Calculated properties

- crystalline Mo3AlN4 on amorphous ZrO2 with 2 O/nm² between them: r2SCAN with HSE06 band edges (remark: a learned potential made the glass; doubtful) hole barrier 3.78 eV
- LuTl in contact with ZrO2: r2SCAN with HSE06 band edges (remark: a learned potential made the glass; doubtful) hole barrier 4.347 eV
- Mo3Tl in contact with Al2O3: r2SCAN with HSE06 band edges (remark: a learned potential made the glass; doubtful) hole barrier 4.354 eV
- crystalline Mo3TaC4 on amorphous ZrO2 with 4.5 O/nm² between them: r2SCAN with HSE06 band edges (remark: a learned potential made the glass; doubtful) hole barrier 3.732 eV
- amorphous GaYO3 on 4H-SiC: r2SCAN with hybrid band edges (remark: a learned potential made the glass) hole barrier 2.525 eV
- crystalline Ti3Nb on amorphous HfO2 with 4.5 O/nm² between them: r2SCAN with HSE06 band edges (remark: a learned potential made the glass; doubtful) hole barrier 4.203 eV
- crystalline Zr3MoC4 on amorphous ZrO2 with 4.5 O/nm² between them: r2SCAN with HSE06 band edges (remark: a learned potential made the glass; doubtful) hole barrier 4.224 eV
- crystalline TiVN2 on amorphous HfO2 with 4.5 O/nm² between them: r2SCAN with HSE06 band edges (remark: a learned potential made the glass; doubtful) hole barrier 2.736 eV
- InTl in contact with HfO2: r2SCAN with HSE06 band edges (remark: a learned potential made the glass; doubtful) hole barrier 3.926 eV
- Al3Os on amorphous ZrO2: r2SCAN with HSE06 band edges (remark: a learned potential made the glass; doubtful) hole barrier 4.206 eV
- crystalline Ru3Nb in contact with ZrO2, interfacial oxygen 4.5 nm⁻²: r2SCAN with HSE06 band edges (remark: a learned potential made the glass; doubtful) hole barrier 3.359 eV
- crystalline Ta3Tc on amorphous ZrO2 with 2 O/nm² between them: r2SCAN with HSE06 band edges (remark: a learned potential made the glass; doubtful) hole barrier 3.902 eV